[ωB97M-V/SMD//B3LYP-D4] first transition state in the aqueous cleavage of the Si-N bond of Si(NH2)3-N(CH3)SiH3 (a cluster model of SiCN) by acid hydrolysis with H3O⁺, 3 further explicit waters, etchant at 1 mol/L, associative path; at this point: Si-O forms: Si-N Wiberg bond order (bond to the leaving group) = 0.77, intrinsic atomic orbital charge on the central Si = 1.72 e, intrinsic atomic orbital charge on the leaving N = -1.02 e, Si-O Wiberg bond order (forming bond) = 0.17
[RPBE on r²SCAN geometries] bare W(100), one impact of a neutral 8 eV He atom, incident along the normal, on a line that passes 1.45 Å from W at the top and 1.35 Å from W 1.5 Å below the top, slab at 0 K, at the moment of the greatest force on the projectile (remark: not checked against measurements; one trajectory, not a mean): potential energy (relative to the slab at rest and the projectile far away) = 3.54 eV
[PBEsol ΔSCF on r²SCAN geometries] monoclinic zirconia [P21/c, no. 14], hydrogen-silicon pair (H_i–Si_Zr), charge -1, atom: Si with 1 H at 1.40 Å and 3 O at 1.63 to 1.66 Å, part of the defect (remark: such values missed their lab check; the frozen core may make Si's shifts 10 to 20% too large): core-level Si 2p binding-energy shift (relative to Si on Zr's site at charge 0) = -1.47 eV
[rev-vdW-DF2] transition state of carbon in-diffusion at the (100) surface of palladium, 1.6 C atoms per nm², between the lowest-energy surface and subsurface (depth ≤ 2.15 Å) sites: largest displacement of a host atom = 0.76 Å, strain energy of the host lattice = 0.83 eV
[LC-ωPBE-D3(BJ)/SMD//B3LYP-D4 with no outer waters and a literature proton hydration energy] aqueous acid–base equilibrium [MoO2Cl2(H2O)2] ⇌ H⁺ + [MoO2Cl2(OH)(H2O)]⁻ (remark: the same calculation in ωB97M-V/SMD missed its lab check; the method's mean absolute error on like measurements is 4.1 log units): pKa at 25 °C = 1.1
[r²SCAN+rVV10] hydrogenated amorphous silicon carbonitride (a-SiCN:H, 39 at.% H, Si36N22C28H54 cell), reaction Si-H + HF → Si-F + H2 of one molecule with one Si-H bond, at one 1.47 Å bond picked as typical, with the attacked Si bonded to 1 H and 3 N, and the leaving H to 1 Si, before the molecule comes (remark: the glass is a bond-switching model): Bader charge of the attacked Si = 2.98 e, Bader charge of the leaving H = -0.66 e
[transition-state theory on r²SCAN+rVV10] borophosphosilicate glass with a 3:2:14 molar ratio of boron to phosphorus to silicon (model composition Si28B6P4O75), reaction Si-O + HF → Si-F + H-O of one molecule with one Si-O bond, one site chosen for a low-lying TS, d(Si–O) = 1.63 Å, ∠Si–O–Si = 126°, 4 O on the attacked Si, 2 Si on the leaving O (remark: not checked against measurements; the glass is a bond-switching model; may be several orders of magnitude too high; the highest of 2 saddles; no tunnelling or back reaction): log10 of the rate constant in s⁻¹ (once the molecule is beside the bond, 25 °C) = 0.1, log10 of the rate per bond in s⁻¹ (in equilibrium with the gas at 1 bar, 25 °C) = -2.3
[r²SCAN+rVV10] free-standing (-101) slab of monoclinic (P21/c) Hf0.5Zr0.5O2 with 6 cation layers, Hf planes alternating with Zr planes, no capping or adsorbates (remark: not checked against measurements): polar displacement of the cations relative to the anions in the film's middle (in-plane magnitude) = 0.067 Å, polar displacement of the cations relative to the anions in the film's middle (out-of-plane magnitude) = 0.000 Å
[r²SCAN-D4//ωB97X-D3(BJ)] gas-phase dissociative ionization e⁻ + TiCp2Cl → TiCpCl⁺ + Cp + 2 e⁻ (remark: not checked against measurements): thermochemical threshold energy at 0 K = 10.34 eV
[r²SCAN+rVV10] 4-layer stack of GaSe in AbbA BccB CaaC AbbA stacking, registry given bottom first, anions in caps (remark: not checked against measurements): mean electrostatic potential at layer 2's atoms minus layer 1's (from the bottom) = -10.7 mV, electron transfer upward from layer 1 to layer 2 = 0.59 ×10¹² cm⁻², mean electrostatic potential at layer 3's atoms minus layer 2's (from the bottom) = -17.7 mV, electron transfer upward from layer 2 to layer 3 = 0.66 ×10¹² cm⁻², mean electrostatic potential at layer 4's atoms minus layer 3's (from the bottom) = -25.1 mV, electron transfer upward from layer 3 to layer 4 = 0.72 ×10¹² cm⁻²
[ωB97M-V//ωB97X-D3(BJ)] gas-phase dissociative ionization e⁻ + TiCl(OMe) → Ti(OMe)⁺ + Cl + 2 e⁻ (remark: not checked against measurements): thermochemical threshold energy at 0 K = 11.32 eV
[RPBE//r²SCAN+rVV10] Mo(110) precovered with 0.5 ML O in threefold hollow sites (2×1), with 10.7 F/nm² then adsorbed, reaction 1/2 F2(g) → F(surface), 1.12 nm² surface cell (remark: r2SCAN+rVV10 missed its lab check; a rebuilt layer, which a real surface needn't reach): mean reaction energy (from zero up to this coverage) = -3.02 eV, mean reaction energy (from 7.2 per nm² up to this coverage) = -2.56 eV
[r²SCAN] zirconium (Zr) [P63/mmc, no. 194], (0001) I2 intrinsic stacking fault, 2% biaxial compressive strain in the plane (remark: not checked against measurements): fault energy = 268 mJ/m²
[RPBE//rev-vdW-DF2] CH3CH2CHC* → CH3CHCHC* + H* on Ni/Si-terminated NiSi(111) (remark: not checked against measurements): reaction energy (each species adsorbed separately) = 0.19 eV
[r²SCAN ΔSCF] amorphous InGaZnO4, In atom (with a share of the trapped electrons; neighbours O at 2.15, 2.16, 2.27 and 2.43 Å; nearest metal Zn at 2.94 Å; 1.88 Å from the defect) at an O vacancy (charge 0; the missing O was bonded to 1 In and 2 Zn; nearest metals Zn at 1.9 Å, In at 1.9 Å, Zn at 2.3 Å, Ga at 2.8 Å and Ga at 3.0 Å) (remark: not checked against measurements; a learned potential made the glass): core-level In 3d binding-energy shift (relative to its element's mean in the defect-free film) = -0.52 eV
[r²SCAN+rVV10] Mg and Ti co-doped wurtzite AlN (16.7% and 16.7% of cation sites, respectively), (0001) epitaxial film, 0% biaxial strain, alloy modeled by one Al32Mg8Ti8N48 SQS (remark: this method missed its lab check): electromechanical coupling kt² = 11.9 %